DFT results

interstitial C near the interface of Si4O5N2 on Si(001), 0.7 Å into the Si from interface 2, bonded to 1 H + 3 Si at charge +2, bonded to 3 Si at charge -2, Fermi level at the VBM of Si, against graphite by HISS (remark: one site in one model; includes a wider rearrangement of the stack; its rebonding leaves an atom further out short of a bond; not checked against measurements) → ΔEf, charge state -1 3.72 eV
amorphous Ga-Zn oxide (Ga:Zn = 1:5), Zn atom (neighbours O at 1.94, 1.95 and 2.00 Å; nearest metal Zn at 2.51 Å; 2.19 Å from the defect) at an O vacancy holding one H (charge 0; as H on metal; the missing O was bonded to 5 Zn; nearest metals Zn at 2.0 Å, Zn at 2.2 Å, Zn at 2.2 Å, Zn at 2.4 Å and Zn at 2.5 Å) by LAK on r2SCAN geometries (remark: not checked against measurements; a learned potential made the glass; it may ionize in a larger cell; the isotropic part lacks core polarization; this form is never the stable one in HSE06) → ⁶⁷Zn Fermi contact coupling constant 223 MHz, ⁶⁷Zn HFC tensor principal value of least magnitude 210 MHz, intermediate-magnitude principal value of the ⁶⁷Zn hyperfine tensor 214 MHz, largest-magnitude ⁶⁷Zn A-tensor principal component 243 MHz
AcOH adsorbed on the bare IrO2(110) surface, coverage 0.83 per nm², reacted: split into C2H3O2 (on Ir) and H (on O), 1 O-H bond opened by vdW-DF2 (remark: the same calculation in r2SCAN+rVV10 missed its lab check; the thin slab distorts; other products may be lower) → reactive adsorption energy relative to the gas-phase molecule (negative = exothermic) -3.03 eV
hydroxylated hexagonal La2O3(0001), with 10.0 OH per nm², C atom (in CHO2; bonded to H and 2 O) of reacted HCOOH (split into CHO2 (on La) and H (on O)), coverage 0.83 per nm² by r2SCAN ΔSCF on r2SCAN+rVV10 geometries (remark: not checked against measurements; one of several forms of this termination; the surface is metastable, as it has a lower form; other products may be lower; a little less sure, as it converged slowly) → shift in carbon 1s binding energy from that of carbon bonded to H and 2 O in HCOOH vapour -3.75 eV, final-state effect on the C 1s BE shift, referenced to C bonded to H and 2 O in the gas-phase HCOOH molecule -1.75 eV
Ti(CH3)Cl3* → TiCl3* + CH3* on silicon-terminated C54-TiSi2(111) with 5.9 preadsorbed I/nm², slab cell with a surface area of 1.36 nm² by rev-vdW-DF2 (remark: this method missed its lab check on clean surfaces' barriers; the layer has a lower arrangement that the search missed; only an estimate, as no saddle converged; it binds differently on the clean surface) → TS energy shift, covered minus clean surface, gas-referenced 0.97 eV
a-HfO2-coated a-Al2O3, O atom (bonded to 1 Al at 1.95 Å and 3 Hf at 2.15 to 2.25 Å; 4.5 Å from the defect's centre; 1.2 Å into the amorphous HfO2 from the interface) at interstitial H (charge -1; 3.5 Å into the amorphous HfO2 from the interface) in a stack by HSE06 ΔSCF (remark: atoms' shifts narrowly missed their lab check; one small model of the interface; includes a wider rearrangement of the stack) → EB(O 1s, with defect) − EB(O 1s, same atom without defect) -0.16 eV
trigonal Ni2Al3 (space group P-3m1, no. 164), randomly distributed O interstitials, 6.0 per 100 lattice sites, begun near sites of Ni, with those atoms pushed between the sites instead by DFT (PBEsol) (remark: not fully relaxed) → typical dNN(O–O) 3.70 Å, typical dNN(O→Ni) 3.15 Å, typical dNN(O→Al) 1.85 Å, typical dNN(Ni–Ni) 2.71 Å, typical dNN(Ni→Al) 2.41 Å, typical dNN(Al–Al) 2.71 Å
Si–Si scission by NH2O⁻(aq) at Si(OH)-Si in a Si(111) cluster model (corner site, H-terminated Si10 cage), 3 additional explicit water molecules, 1 M etchant, associative mechanism by PBE0-D3(BJ)/SMD//B3LYP-D4 (remark: this method missed its lab check; the change with temperature is unreliable) → log10 of the per-bond transition state theory rate in s⁻¹ at 80 °C in 1 M etchant 4.9
a single Ni adatom at an A step (with a square microfacet) of Pt(111) by RPBE (remark: the same calculation in r2SCAN+rVV10 missed its lab check on metal adatoms) → adatom adsorption energy at the lower step edge, referenced to the isolated atom (negative if bound) -4.018 eV
hexafluorobutadiene adsorbed on fluorinated bixbyite Y2O3(111), with 3.1 bridging F per nm², coverage 0.52 per nm², intact by RPBE-D3//r2SCAN+rVV10 (remark: not checked against measurements; at best metastable, as a reacted form is lower in r2SCAN+rVV10) → E_ads (negative for stable adsorption) -1.40 eV
monoclinic (P21/c) ZrO2 with Mg on 6.25% of the cation sites and Nb on 12.5% of the cation sites, stress-free, one quasi-random Zr26Nb4Mg2O64 cell by r2SCAN+rVV10 → monoclinic angle 99.1 degrees, crystal volume per cation-sublattice site 34.43 Å3
β-Si3N4(0001) with 6.0 OH and 6.0 NH per nm², ordered monolayer of the silanetriol C12H25F3O3Si (O-H* + R-Si(OH)3 → O-Si(OH)2R* + H2O, R = 12,12,12-trifluorododecyl), 4 molecules per nm², 2 per cell by rev-vdW-DF2 (remark: this kind of calculation missed its lab check; the silanes aren't cross-linked) → coating thickness t (highest atom of the surface before coating to highest atom of the monolayer, H ignored) 18.0 Å
reaction Al(CH3CH(CH2)CH3)(hfac)* → Al(hfac)* + CH3CH(CH2)CH3* on Al/Cu-terminated η2-CuAl(001) (axes b < c < a), hfac: hexafluoroacetylacetonate by RPBE//rev-vdW-DF2 → activation barrier relative to the adsorbed reactant 1.90 eV
monoclinic ZrO2 (space group P21/c), Hf on Zr's site next to Y on Zr's site, charge +1, spin 1, about C1 symmetry by PBEsol on HSE06 geometries → total hafnium spin population 0.00 electrons, total oxygen spin population 2.06 electrons, total yttrium spin population -0.01 electrons, total zirconium spin population -0.06 electrons
pristine (1-102) facet of α-Al2O3, etch step *Al + *OH + HF(g) → *Al-F + H2O(g) (HF turning OH into H2O; once the site has reacted with 1 HF), A_cell = 1.22 nm² by r2SCAN+rVV10 → length of the newly formed Al–F bond in the product 1.65 Å
gas-phase reaction LaCp2(nPr) → LaCp2 + nPr by a collision-limit estimate on PBE0-D3(BJ) (remark: not checked against measurements) → log10 of the upper limit to the high-pressure-limit rate constant (s⁻¹) at 200 °C -7.1, log10 of the upper limit to the high-pressure-limit rate constant (s⁻¹) at 300 °C -2.3, log10 of the upper limit to the high-pressure-limit rate constant (s⁻¹) at 400 °C 1.1